Computed values

With DFT (r2SCAN), we obtain for the Ge<sub>Si</sub> defect (next to 6 Co, 1 Fe and 6 Si) in FeCo<sub>3</sub>Si<sub>4</sub> (R3) (1/16 substitution) a cell parameter a of 6.250 Å, a c lattice constant of 7.628 Å, an average distance from the impurity site to the 13 nearest atoms of 2.572 Å and a lattice volume change on a per-atom basis of 1.116 %.
With hybrid DFT (HSE06), we obtain for the Ag<sub>Bi</sub> defect (6-fold site) in beta-bismuth orthoniobate (1/4 substitution) a cell parameter a of 5.469 Å, a cell parameter along the b axis of 7.935 Å, a c lattice constant of 7.652 Å, an average distance from the impurity site to the 6 nearest atoms of 2.287 Å and a lattice volume change on a per-atom basis of -2.182 %.
Calculations on the S<sub>Se</sub> defect (site 4 of 7) in NbW<sub>3</sub>Se<sub>7</sub>Te (P3m1) (1/21 substitution) with r2SCAN+D3(BJ) yield a cell parameter a of 3.360 Å, a c lattice constant of 26.14 Å, an average distance from the impurity site to the 3 nearest atoms of 2.454 Å and a lattice volume change on a per-atom basis of -0.497 %.
With DFT (r2SCAN), we obtain for LaHg<sub>2</sub>Zn (Fm-3m) a cell parameter a of 7.276 Å.